Q: What does r2SCAN+U give for Li3Mn4O8 (#3)?
A: The net magnetic moment is 1.00 μB per atom.

Task: estimate the DFT-r2SCAN result for CuNiO2 (#12).
Answer: net magnetic moment 0.75 μB per atom

Task: estimate the DFT-r2SCAN result for HfIrAs (#186).
Answer: net magnetic moment 0.00 μB per atom

Q: What does vdW-DF2 give for (Br2)(NH3)2 (#166)?
A: The net magnetic moment is 0.00 μB per atom.

Q: What does DFT-r2SCAN give for Zr2TcCo (Fm-3m)?
A: The net magnetic moment is 0.00 μB per atom.

Q: What does HSEsol give for cubic vacancy-ordered double perovskite rubidium hexaiodostannate(IV)?
A: The net magnetic moment is 0.00 μB per atom.

Q: What does DFT-r2SCAN give for dirubidium chromate (Rb2CrO4) (#12)?
A: The net magnetic moment is 0.00 μB per atom.

Q: What does r2SCAN+rVV10 give for Rb2SnAs2 (Ibam)?
A: The net magnetic moment is 0.00 μB per atom.

Task: estimate the r2SCAN+U result for BaFe(PO4)2 (#12) (remark: the magnetic order is undecided).
Answer: net magnetic moment 0.33 μB per atom

Task: estimate the DFT-r2SCAN result for CaAu2(CN)4 (#10).
Answer: net magnetic moment 0.00 μB per atom

Q: What does r2SCAN+rVV10 give for SrZnCl4 (#88)?
A: The net magnetic moment is 0.00 μB per atom.

Task: estimate the DFT-r2SCAN result for Li3ZrZn4 (I-42d).
Answer: net magnetic moment 0.00 μB per atom

Task: estimate the DFT-r2SCAN result for UCuGa (P63mc).
Answer: net magnetic moment 0.00 μB per atom

Task: estimate the DFT-r2SCAN result for BaZnSb2 (#139).
Answer: net magnetic moment 0.00 μB per atom

Q: What does r2SCAN+rVV10 give for Rb2PbMgCl6 (#225)?
A: The net magnetic moment is 0.00 μB per atom.

Task: estimate the DFT-r2SCAN result for CaRuAl2 (Cmcm).
Answer: net magnetic moment 0.00 μB per atom

Q: What does DFT-r2SCAN give for Lu3Co8Zn (#166) (remark: the magnetic order is undecided)?
A: The net magnetic moment is 0.00 μB per atom.

Task: estimate the DFT-r2SCAN result for Ca2PbIrO6 (#7).
Answer: net magnetic moment 0.00 μB per atom

Q: What does DFT-r2SCAN give for CaCo2NiB2 (#65)?
A: The net magnetic moment is 0.00 μB per atom.

Q: What does r2SCAN+rVV10 give for K2MgBr4 (#65)?
A: The net magnetic moment is 0.00 μB per atom.

Q: What does DFT-HSE06 give for Li2GeO3 (Cmc21)?
A: The net magnetic moment is 0.00 μB per atom.

Q: What does r2SCAN+U+rVV10 give for Pb2FeWO6 (#62)?
A: The net magnetic moment is 0.00 μB per atom.

Task: estimate the r2SCAN+rVV10 result for Ge2As2Te5 (#8).
Answer: net magnetic moment 0.00 μB per atom

Task: estimate the DFT-r2SCAN result for CrFeAlB2 (Cmcm) (remark: the magnetic order is undecided).
Answer: net magnetic moment 0.20 μB per atom